## wurtzite AlN with In on 50% of the cation sites, stress-free, one quasi-random Al24In24N48 cell
r²SCAN+rVV10 results
static dielectric constant perpendicular to c at fixed strain: 9.82
static dielectric tensor component ε_33 at fixed strain: 11.20

## wz-GaN with a cation-site Lu concentration of 8.33%, (0001) film at -2% biaxial strain, one quasi-random Ga44Lu4N48 cell
PBEsol results
remark: not checked against measurements
static dielectric constant perpendicular to c at fixed strain: 9.93
static dielectric tensor component ε_33 at fixed strain: 11.32

## Ca-Ge co-doped wurtzite GaN with 8.33% Ca and 8.33% Ge on the cation sites, stress-free, one quasi-random Ga40Ca4Ge4N48 cell
PBEsol results
remark: not checked against measurements
static dielectric constant perpendicular to c at fixed strain: 10.71
static dielectric tensor component ε_33 at fixed strain: 11.82

## Hf,C-codoped wurtzite Al0.67Sc0.33N with 4.17% of the cation sites occupied by Hf and 4.17% of the anion sites by C, stress-free, one quasi-random Al30Sc16Hf2C2N46 cell
PBEsol results
static dielectric constant perpendicular to c at fixed strain: 10.46
static dielectric tensor component ε_33 at fixed strain: 16.29

## hexagonal wurtzite AlN with 4.17% anion-site As doping, stress-free, Al48N46As2 cell
LDA results
static dielectric constant perpendicular to c at fixed strain: 8.57
static dielectric tensor component ε_33 at fixed strain: 10.43

## wz-AlN with a cation-site Sc concentration of 33.3%, (0001) film at -2% biaxial strain, one quasi-random Al32Sc16N48 cell
PBEsol results
remark: not checked against measurements
static dielectric constant perpendicular to c at fixed strain: 9.80
static dielectric tensor component ε_33 at fixed strain: 12.40

## Li-Al co-doped wurtzite ZnO with 4.17% Li and 4.17% Al on the cation sites, stress-free, one quasi-random Zn44Li2Al2O48 cell
HSE06 results
remark: not checked against measurements
static dielectric constant perpendicular to c at fixed strain: 8.08
static dielectric tensor component ε_33 at fixed strain: 9.03

## wurtzite GaN with Mg on 33.3% of the cation sites and Ta on 16.7% of the cation sites, stress-free, one quasi-random Ga24Mg16Ta8N48 cell
r²SCAN results
remark: not checked against measurements
static dielectric constant perpendicular to c at fixed strain: 10.49
static dielectric tensor component ε_33 at fixed strain: 12.47

## Zn-Zr co-doped wurtzite AlN with 16.7% Zn and 16.7% Zr on the cation sites, (0001) film at -1% biaxial strain, one quasi-random Al32Zn8Zr8N48 cell
r²SCAN results
remark: not checked against measurements
static dielectric constant perpendicular to c at fixed strain: 9.99
static dielectric tensor component ε_33 at fixed strain: 13.43

## wz-ZnO with a cation-site Mg concentration of 8.33%, stress-free, one quasi-random Zn44Mg4O48 cell
LDA results
remark: not checked against measurements
static dielectric constant perpendicular to c at fixed strain: 8.81
static dielectric tensor component ε_33 at fixed strain: 9.60

## Zn-Nb co-doped wurtzite GaN with 33.3% Zn and 16.7% Nb on the cation sites, stress-free, one quasi-random Ga24Zn16Nb8N48 cell
PBEsol results
remark: not checked against measurements
static dielectric constant perpendicular to c at fixed strain: 13.18
static dielectric tensor component ε_33 at fixed strain: 16.69

## wz-AlN with a cation-site Sc concentration of 33.3%, stress-free, one quasi-random Al32Sc16N48 cell
HSE06 results
static dielectric constant perpendicular to c at fixed strain: 9.22
static dielectric tensor component ε_33 at fixed strain: 12.78

## wurtzite Zn0.67Mg0.33O with Na on 4.17% of the cation sites and compensating vacancies on 2.08% of the O sites, stress-free, one quasi-random Zn30Mg16Na2O47 cell
r²SCAN results
remark: not checked against measurements
static dielectric constant perpendicular to c at fixed strain: 7.16
static dielectric tensor component ε_33 at fixed strain: 8.45

## Ca-Zr co-doped wurtzite AlN with 8.33% Ca and 8.33% Zr on the cation sites, (0001) film at +3% biaxial strain, one quasi-random Al40Ca4Zr4N48 cell
LDA results
remark: not checked against measurements
static dielectric constant perpendicular to c at fixed strain: 9.91
static dielectric tensor component ε_33 at fixed strain: 13.25

## Mg-Ti co-doped wurtzite AlN with 16.7% Mg and 16.7% Ti on the cation sites, (0001) film at 0% biaxial strain, one quasi-random Al32Mg8Ti8N48 cell
r²SCAN results
remark: not checked against measurements
static dielectric constant perpendicular to c at fixed strain: 9.35
static dielectric tensor component ε_33 at fixed strain: 11.68

## wurtzite AlN with Be on 8.33% of the cation sites and Si on 8.33% of the cation sites, stress-free, one quasi-random Al40Be4Si4N48 cell
r²SCAN+rVV10 results
static dielectric constant perpendicular to c at fixed strain: 8.15
static dielectric tensor component ε_33 at fixed strain: 9.72